Simulation summary

| Formula | System | Functional | Remark | Result |
|---|---|---|---|---|
| Pca2₁ HfO2 with 12.5% Ti on the cation sites | (111) film at +2% biaxial strain, one quasi-random Hf28Ti4O64 cell, uniform polarization reversal through the tetragonal structure | DFT (r2SCAN) | not checked against measurements; the tetragonal structure is distorted | switching barrier 49.0 meV per formula unit; energy of the reversed state relative to the start, with the dopants left in place 14.2 meV per formula unit; spontaneous polarization (half the charge switched along c) 38.6 μC/cm² |
| Pca2₁ HfO2 with 6.25% Sn on the cation sites | (111) film at 0% biaxial strain, one quasi-random Hf30Sn2O64 cell, lowest unconstrained path found for polarization reversal in 32 formula units | r2SCAN+rVV10 | not checked against measurements | switching barrier 55.3 meV per formula unit |
| polar Pca2₁ Hf0.5Zr0.5O2 with cation-site fractions of 3.12% Mg and 3.12% W | stress-free, one quasi-random Hf15Zr15MgWO64 cell, uniform polarization reversal through the tetragonal structure | DFT (r2SCAN) | not checked against measurements; the tetragonal structure is no minimum here, so the path may pass by others | switching barrier 51.2 meV per formula unit; energy of the reversed state relative to the start, with the dopants left in place -0.1 meV per formula unit; spontaneous polarization (half the charge switched along c) 50.7 μC/cm² |
| ZnO (wurtzite), Cd content 25% of cation sites | (0001) film at +3% biaxial strain, one quasi-random Zn36Cd12O48 cell, lowest unconstrained path found for polarization reversal in 48 formula units | DFT (LDA) | not checked against measurements | switching barrier 44.7 meV per formula unit |
| ZnO (wurtzite), Ge content 2.08% of cation sites, compensating cation vacancies 2.08% of cation sites | stress-free, one quasi-random Zn46GeO48 cell, uniform polarization reversal through the layered hexagonal structure | HSE06 on r2SCAN+rVV10 geometries | not checked against measurements | switching barrier 115.7 meV per formula unit |
| holmium-doped HfO2 in the polar Pca2_1 phase, Ho on 12.5% of cation sites with compensating V_O on 3.12% of O sites | stress-free, one quasi-random Hf28Ho4O62 cell, uniform polarization reversal through the tetragonal structure | HSE06 on r2SCAN+rVV10 geometries | not checked against measurements | switching barrier 38.3 meV per formula unit |
| wurtzite GaN with Ca on 8.33% of the cation sites and Si on 8.33% of the cation sites | (0001) film at +2% biaxial strain, one quasi-random Ga40Ca4Si4N48 cell, uniform polarization reversal through the layered hexagonal structure | DFT (r2SCAN) | not checked against measurements | switching barrier 449.2 meV per formula unit; energy of the reversed state relative to the start, with the dopants left in place 1.4 meV per formula unit; spontaneous polarization (half the charge switched along c) 124.6 μC/cm² |
| Pca2₁ ZrO2 with 6.25% Sn on the cation sites | (001) film at +2% biaxial strain, one quasi-random Zr30Sn2O64 cell, uniform polarization reversal with oxygen crossing the cation planes, through Pbcm | DFT-PBEsol | not checked against measurements | switching barrier 146.7 meV per formula unit; energy of the reversed state relative to the start, with the dopants left in place 0.3 meV per formula unit; spontaneous polarization (half the charge switched along c) 73.3 μC/cm² |
| yttrium-doped Hf0.5Zr0.5O2 in the polar Pca2_1 phase, Y on 12.5% of cation sites with compensating V_O on 3.12% of O sites | (001) film at 0% biaxial strain, one quasi-random Hf14Zr14Y4O62 cell, lowest unconstrained path found for polarization reversal in 32 formula units | DFT (LDA) | not checked against measurements | switching barrier 65.7 meV per formula unit |
| polar Pca2₁ Hf0.5Zr0.5O2 with cation-site fractions of 6.25% Al and 6.25% Ta | (001) film at 0% biaxial strain, one quasi-random Hf14Zr14Al2Ta2O64 cell, uniform polarization reversal through the tetragonal structure | DFT (r2SCAN) | not checked against measurements; the tetragonal structure is distorted | switching barrier 35.4 meV per formula unit; energy of the reversed state relative to the start, with the dopants left in place 2.7 meV per formula unit; spontaneous polarization (half the charge switched along c) 45.2 μC/cm² |
| polar orthorhombic (Pca21) Hf0.25Zr0.75O2 with Ba on 3.12% of the cation sites and compensating vacancies on 1.56% of the O sites | stress-free, one quasi-random Zr24Hf7BaO63 cell, uniform polarization reversal with oxygen crossing the cation planes, through Pbcm | r2SCAN+rVV10 | not checked against measurements | switching barrier 132.5 meV per formula unit; energy of the reversed state relative to the start, with the dopants left in place 0.4 meV per formula unit; spontaneous polarization (half the charge switched along c) 63.6 μC/cm² |
| polar orthorhombic (Pca21) ZrO2 with Sc on 12.5% of the cation sites and compensating vacancies on 3.12% of the O sites | (111) film at 0% biaxial strain, one quasi-random Zr28Sc4O62 cell, lowest unconstrained path found for polarization reversal in 32 formula units | r2SCAN+rVV10 | not checked against measurements; the polar phase is strongly distorted | switching barrier 8.8 meV per formula unit |
| wurtzite GaN co-doped with Zn (8.33% of cation sites) and Hf (8.33% of cation sites) | (0001) film at +2% biaxial strain, one quasi-random Ga40Zn4Hf4N48 cell, uniform polarization reversal through the layered hexagonal structure | DFT (LDA) | not checked against measurements | switching barrier 356.8 meV per formula unit; energy of the reversed state relative to the start, with the dopants left in place -1.6 meV per formula unit; spontaneous polarization (half the charge switched along c) 121.0 μC/cm² |
| wurtzite AlN co-doped with Mg (16.7% of cation sites) and Si (16.7% of cation sites) | (0001) film at +1% biaxial strain, one quasi-random Al32Mg8Si8N48 cell, lowest unconstrained path found for polarization reversal in 48 formula units | HSE06 on r2SCAN+rVV10 geometries | not checked against measurements | switching barrier 87.5 meV per formula unit |
| strontium-doped Hf0.25Zr0.75O2 in the polar Pca2_1 phase, Sr on 6.25% of cation sites with compensating V_O on 3.12% of O sites | stress-free, one quasi-random Zr23Hf7Sr2O62 cell, uniform polarization reversal with oxygen crossing the cation planes, through Pbcm | r2SCAN+rVV10 | not checked against measurements | switching barrier 123.5 meV per formula unit; energy of the reversed state relative to the start, with the dopants left in place 0.5 meV per formula unit; spontaneous polarization (half the charge switched along c) 62.0 μC/cm² |
| yttrium-doped HfO2 in the polar Pca2_1 phase, Y on 6.25% of cation sites with compensating V_O on 1.56% of O sites | (001) film at -1% biaxial strain, one quasi-random Hf30Y2O63 cell, lowest unconstrained path found for polarization reversal in 32 formula units | DFT (r2SCAN) | not checked against measurements; the path passes a structure below both polar states | switching barrier 32.0 meV per formula unit |
| polar Pca2₁ ZrO2 with cation-site fractions of 3.12% Sr and 6.25% Nb | stress-free, one quasi-random Zr29Nb2SrO64 cell, uniform polarization reversal through the tetragonal structure | DFT (r2SCAN) | not checked against measurements | switching barrier 32.7 meV per formula unit; energy of the reversed state relative to the start, with the dopants left in place -5.4 meV per formula unit; spontaneous polarization (half the charge switched along c) 51.1 μC/cm² |
| ZnO (wurtzite), Hf content 2.08% of cation sites, compensating cation vacancies 2.08% of cation sites | stress-free, one quasi-random Zn46HfO48 cell, lowest unconstrained path found for polarization reversal in 48 formula units | HSE06 on r2SCAN+rVV10 geometries | not checked against measurements | switching barrier 46.6 meV per formula unit |
| wurtzite AlN co-doped with Ca (16.7% of cation sites) and Zr (16.7% of cation sites) | (0001) film at +1% biaxial strain, one quasi-random Al32Ca8Zr8N48 cell, uniform polarization reversal through the layered hexagonal structure | DFT (r2SCAN) | not checked against measurements | switching barrier 258.9 meV per formula unit; energy of the reversed state relative to the start, with the dopants left in place -15.6 meV per formula unit; spontaneous polarization (half the charge switched along c) 105.6 μC/cm² |
| Hf0.5Zr0.5O2, polar orthorhombic phase (Pca21) | (101) film at -3% biaxial strain, one quasi-random Hf16Zr16O64 cell, uniform polarization reversal with the polar and spacer layers swapping roles | HSE06 on r2SCAN+rVV10 geometries | not checked against measurements; probably an upper bound; may be too low, as this method's own top may lie elsewhere | switching barrier 9.8 meV per formula unit |
| polar orthorhombic (Pca21) HfO2 with Gd on 6.25% of the cation sites and F on 3.12% of the anion sites | stress-free, one quasi-random Hf30Gd2O62F2 cell, uniform polarization reversal through the tetragonal structure | r2SCAN+rVV10 | not checked against measurements; the tetragonal structure is distorted | switching barrier 73.8 meV per formula unit; energy of the reversed state relative to the start, with the dopants left in place 6.3 meV per formula unit; spontaneous polarization (half the charge switched along c) 50.0 μC/cm² |
| scandium-doped HfO2 in the polar Pca2_1 phase, Sc on 6.25% of cation sites with compensating V_O on 1.56% of O sites | (111) film at 0% biaxial strain, one quasi-random Hf30Sc2O63 cell, uniform polarization reversal with the polar and spacer layers swapping roles | DFT-PBEsol | not checked against measurements | switching barrier 65.3 meV per formula unit; energy of the reversed state relative to the start, with the dopants left in place 12.8 meV per formula unit; spontaneous polarization (half the charge switched along c) 50.8 μC/cm² |
| wurtzite GaN co-doped with Li (2.08% of cation sites) and Hf (4.17% of cation sites) | stress-free, one quasi-random Ga45Hf2LiN48 cell, uniform polarization reversal through the layered hexagonal structure | HSE06 on r2SCAN+rVV10 geometries | not checked against measurements | switching barrier 414.3 meV per formula unit |
| polar orthorhombic (Pca21) HfO2 with Ba on 6.25% of the cation sites and compensating vacancies on 3.12% of the O sites | (111) film at -2% biaxial strain, one quasi-random Hf30Ba2O62 cell, lowest unconstrained path found for polarization reversal in 32 formula units | DFT (LDA) | not checked against measurements; the path passes a structure below both polar states | switching barrier 17.1 meV per formula unit |